An O atom (bonded to 2 In and 1 Ga; to 2 In, 1 Ga and 1 Zn without the defect; 3.16 Å from the defect) at an O vacancy holding one H (charge +1; as H on metal; the missing O was bonded to 1 In, 1 Ga and 2 Zn; nearest metals Zn at 1.7 Å, Zn at 1.8 Å, Ga at 2.1 Å, In at 3.0 Å and Zn at 3.2 Å) in a-InGaZnO₄ model prepared by cooling at 3 K/ps was studied in HSE06 on r2SCAN geometries (remark: such values missed their lab check; a learned potential made the glass; includes a lasting rearrangement of the glass), where its nuclear quadrupole coupling constant C_Q of ¹⁷O equals 4.93 MHz.

An O atom (bonded to 1 In, 1 Ga and 1 Zn at 1.80 to 2.06 Å) in amorphous indium gallium zinc oxide with an atomic ratio of In:Ga:Zn = 1:3:6 (quenched sample no. 3, free of defects) was studied in HSE06 on r2SCAN geometries (remark: such values missed their lab check; a learned potential made the glass), where its nuclear quadrupole coupling constant C_Q of ¹⁷O equals 4.65 MHz.

An O atom (bonded to 3 In and 1 Zn at 1.91 to 2.23 Å) in amorphous In-Zn oxide (In:Zn = 5:1) (defect-free, quenched sample 2) was studied in DFT (r2SCAN) (remark: such values missed their lab check; a learned potential made the glass), where its nuclear quadrupole coupling constant C_Q of ¹⁷O equals -1.28 MHz and its electric field gradient asymmetry parameter equals 0.35.

An O atom (bonded to 3 Ga at 1.85 to 1.92 Å) in amorphous In-Ga-Zn oxide (In:Ga:Zn = 1:3:2) (defect-free, quenched sample 1) was studied in DFT (r2SCAN) (remark: such values missed their lab check; a learned potential made the glass), where its nuclear quadrupole coupling constant C_Q of ¹⁷O equals 5.43 MHz and its electric field gradient asymmetry parameter equals 0.26.